Simulation summary

Q: What does optPBE-vdW give for TaNiPt (C2/m) (+2% biaxial strain in the (001) plane)?
A: The near-Fermi-level density of states (DOS, window half-width ≈ 0.4 eV) is 0.537 states/eV per atom.

Task: estimate the PBEsol result for Pb3TaTi2O9 (P-3m1).
Answer: near-Fermi-level density of states (DOS, window half-width ≈ 0.4 eV) 0.248 states/eV per atom

Task: estimate the PBEsol result for TiCuAgF8 (P3m1) (at 4 GPa) (remark: doubtful).
Answer: near-Fermi-level density of states (DOS, window half-width ≈ 0.4 eV) 0.562 states/eV per atom and highest spin moment of any atom 0.282 Bohr magnetons

Task: estimate the r2SCAN result for ordered ZnGeP0.5As1.5 (Amm2).
Answer: near-Fermi-level density of states (DOS, window half-width ≈ 0.4 eV) 0.140 states/eV per atom and ΔE vs. C2 order 72.30 meV/atom

Task: estimate the r2SCAN result for IrCo2Ni8 (C2/m) (-1% uniaxial strain along [010]).
Answer: near-Fermi-level density of states (DOS, window half-width ≈ 0.4 eV) 1.007 states/eV per atom, spin polarization near EF -64.89 % and highest spin moment of any atom 1.968 Bohr magnetons

Q: What does AM05 give for Zr3In2S6 (C2/m)?
A: The near-Fermi-level density of states (DOS, window half-width ≈ 0.4 eV) is 0.401 states/eV per atom.

Task: estimate the HSE06 result for ordered SrMg0.25Zn0.75 (P4/mmm).
Answer: near-Fermi-level density of states (DOS, window half-width ≈ 0.4 eV) 0.619 states/eV per atom

Q: What does PBEsol give for Au7Cu2In2 (Immm) (+3% biaxial strain in the (001) plane)?
A: The near-Fermi-level density of states (DOS, window half-width ≈ 0.4 eV) is 0.319 states/eV per atom, the strain energy is 11.81 meV/atom and the average in-plane stress (tensile positive) is 3.122 GPa.

Q: What does r2SCAN+rVV10 give for Co3Ag6Sn2Bi (P3m1)?
A: The near-Fermi-level density of states (DOS, window half-width ≈ 0.4 eV) is 0.464 states/eV per atom, the spin polarization near EF is -29.46 % and the highest spin moment of any atom is 1.794 Bohr magnetons.

Task: estimate the LDA result for NbMoSeTe3 (P-6m2) (-2.25% uniaxial strain along [1-100], other dimensions held).
Answer: near-Fermi-level density of states (DOS, window half-width ≈ 0.4 eV) 0.553 states/eV per atom

Task: estimate the r2SCAN result for BiSb3Te6 (C2/c).
Answer: near-Fermi-level density of states (DOS, window half-width ≈ 0.4 eV) 0.567 states/eV per atom

Task: estimate the HSE06 result for Pd20AgAu3 (I4/mmm) (+1.6% uniaxial strain along [110]) (remark: doubtful: the differences between the cells may be largely numerical noise or rounding).
Answer: near-Fermi-level density of states (DOS, window half-width ≈ 0.4 eV) 0.990 states/eV per atom

Q: What does PBEsol give for ZrTi2PdNi3P4 (Pm) (+3% biaxial strain in the (001) plane)?
A: The near-Fermi-level density of states (DOS, window half-width ≈ 0.4 eV) is 0.476 states/eV per atom, the strain energy is 20.95 meV/atom and the average in-plane stress (tensile positive) is 7.809 GPa.

Q: What does WC give for ZrAu2 (Cmmm)?
A: The near-Fermi-level density of states (DOS, window half-width ≈ 0.4 eV) is 0.581 states/eV per atom.

Q: What does r2SCAN give for HfNb11 (Immm)?
A: The near-Fermi-level density of states (DOS, window half-width ≈ 0.4 eV) is 1.360 states/eV per atom.

Q: What does vdW-DF-cx give for C20H20F6O4PS12 (P-1) (+0.75% uniaxial strain along [010])?
A: The near-Fermi-level density of states (DOS, window half-width ≈ 0.4 eV) is 0.069 states/eV per atom.

Q: What does PBEsol give for ScAg2O4 (I4_1/a) (on the lattice of ScCu2O4) (remark: doubtful: a missing or small moment may come from starting with too little spin, or none)?
A: The near-Fermi-level density of states (DOS, window half-width ≈ 0.4 eV) is 0.448 states/eV per atom.

Q: What does PBEsol give for SnSe2 (Pbca)?
A: The near-Fermi-level density of states (DOS, window half-width ≈ 0.4 eV) is 0.359 states/eV per atom, the shear modulus (VRH average) is 3.35 GPa, the aggregate Young's modulus Y (VRH) is 9.69 GPa, the polycrystalline Poisson's ratio ν (Hill average) is 0.447, the aggregate compressional wave velocity VP is 2.532 km s⁻¹ and the isotropic aggregate VS is 0.787 km s⁻¹.

Q: What does r2SCAN give for Hg6Se5Te (P-3m1) (remark: doubtful)?
A: The near-Fermi-level density of states (DOS, window half-width ≈ 0.4 eV) is 0.390 states/eV per atom.

Task: estimate the SOGGA result for La2RuGa10 (I4/mmm).
Answer: near-Fermi-level density of states (DOS, window half-width ≈ 0.4 eV) 0.362 states/eV per atom

Task: estimate the AM05 result for ZrCoGe (Pnma).
Answer: near-Fermi-level density of states (DOS, window half-width ≈ 0.4 eV) 0.727 states/eV per atom

Q: What does rVV10 give for ordered TaSnS3.5Se0.5 (P3m1)?
A: The near-Fermi-level density of states (DOS, window half-width ≈ 0.4 eV) is 0.349 states/eV per atom, the shear modulus (VRH average) is 24.01 GPa, the aggregate Young's modulus Y (VRH) is 60.31 GPa, the c11 is 129.3 GPa, the c12 is 36.22 GPa and the c13 is 14.87 GPa.

Q: What does HSE06 give for CrHfCN (Fdd2)?
A: The near-Fermi-level density of states (DOS, window half-width ≈ 0.4 eV) is 0.097 states/eV per atom, the spin polarization near EF is 31.68 % and the highest spin moment of any atom is 2.610 Bohr magnetons.

Q: What does r2SCAN give for MnNi2Ga (P4/mmm) (remark: not the ground state)?
A: The near-Fermi-level density of states (DOS, window half-width ≈ 0.4 eV) is 0.480 states/eV per atom and the highest spin moment of any atom is 3.738 Bohr magnetons.
Experiment gives MnNi2Ga (L2_1 austenite, Fm-3m) an ordered moment of 3.84 μB (for Mn, neutron diffraction).

Q: What does PBEsol give for Ta8Co3NiAl12 (R-3m) (at 7.5 GPa)?
A: The near-Fermi-level density of states (DOS, window half-width ≈ 0.4 eV) is 0.711 states/eV per atom.

Task: estimate the LDA result for Ta5S8 (C2/m) (+2.4% biaxial strain in the (100) plane, other dimensions held).
Answer: near-Fermi-level density of states (DOS, window half-width ≈ 0.4 eV) 0.411 states/eV per atom

Task: estimate the LDA result for LaFe3Ge2 (P63/mmc) (spins ferromagnetic).
Answer: near-Fermi-level density of states (DOS, window half-width ≈ 0.4 eV) 0.948 states/eV per atom and spin polarization near EF -29.65 %

Q: What does r2SCAN give for Sn3Ge7Si2 (Cm)?
A: The near-Fermi-level density of states (DOS, window half-width ≈ 0.4 eV) is 0.087 states/eV per atom.

Q: What does r2SCAN give for LaIr2In9 (P6/mmm)?
A: The near-Fermi-level density of states (DOS, window half-width ≈ 0.4 eV) is 0.412 states/eV per atom.

Task: estimate the rev-vdW-DF2 result for V3TaS2Se4Te2 (P3m1).
Answer: near-Fermi-level density of states (DOS, window half-width ≈ 0.4 eV) 0.587 states/eV per atom, spin polarization near EF -17.82 % and highest spin moment of any atom 0.898 Bohr magnetons

Task: estimate the PBEsol result for MnAg9Au2 (P4/mmm).
Answer: near-Fermi-level density of states (DOS, window half-width ≈ 0.4 eV) 0.351 states/eV per atom, spin polarization near EF -29.69 %, highest spin moment of any atom 3.976 Bohr magnetons, MAE (positive for easy axis) -0.043 meV/atom, MCA energy density (+ easy axis, − easy plane) -0.416 MJ/m³ and orbital moment of the most magnetic element 0.001 Bohr magnetons

Task: estimate the rev-vdW-DF2 result for Ca3Ag2Sn2As4 (P-3m1).
Answer: near-Fermi-level density of states (DOS, window half-width ≈ 0.4 eV) 0.166 states/eV per atom